Calculated properties

Calculations on the elementary step AlH<sub>2</sub>F* + * → AlH<sub>2</sub>* + F* on Ru(0001) with RPBE//rev-vdW-DF2 (remark: this method puts whole depositions too far uphill) yield a surface reaction energy ΔE, each adsorbate in its own cell of 1.97 eV.
With rev-vdW-DF2, we obtain for the elementary step MoO<sub>2</sub>F* + * → MoO<sub>2</sub>* + F* on Mo(111) (remark: this method puts whole depositions too far uphill) a surface reaction energy ΔE, each adsorbate in its own cell of 0.22 eV.
Calculations on the reaction O-Zr(C5H5)(NMe2)2* → O-Zr(C5H5)(NMeCH2)* + HNMe2 (hydrogen transfer between ligands; following O-H* + ZrCp(NMe2)3 → O-Zr(C5H5)(NMe2)2* + HNMe2; the grafted Zr is bonded to one O of the surface) on α-cristobalite SiO2(101) with 4.9 single silanols per nm² (1.63 nm² cell) with ωB97M-V//r2SCAN+rVV10 (remark: not checked against measurements) yield a reaction energy, final state = products on the surface before desorption of 0.62 eV.
With r2SCAN+rVV10//rev-vdW-DF2, we obtain for the elementary step CFC(O)O* + * → CC(O)O* + F* on Ir(111) (remark: not checked against measurements) a surface reaction energy ΔE, each adsorbate in its own cell of -0.07 eV.
With optB88-vdW//rev-vdW-DF2, we obtain for the elementary step CH<sub>3</sub>CH<sub>2</sub>OH* + F* → CH<sub>3</sub>CH<sub>2</sub>O* + HF* on Rh(111) (remark: not checked against measurements) a surface reaction energy ΔE, each adsorbate in its own cell of 0.01 eV.
With optB88-vdW//rev-vdW-DF2, we obtain for CoI<sub>2</sub>(a) → CoI(a) + I(a) on CoSi(100)-Co/Si (remark: this method puts whole depositions too far uphill) a surface reaction energy ΔE, each adsorbate in its own cell of 0.57 eV.
With rev-vdW-DF2//r2SCAN+rVV10, we obtain for the reaction O-H* + HfCp2Cl2 → O-Hf(C5H5)2Cl* + HCl (HfCp2Cl2 = dichlorobis(cyclopentadienyl)hafnium) on amorphous MoO3 with 4.1 OH per nm² (a model of molybdenum's native oxide) (1.46 nm² cell) (remark: not checked against measurements; one patch of a glass that a learned potential made) a ΔE, separated reactants → separated products of -0.55 eV.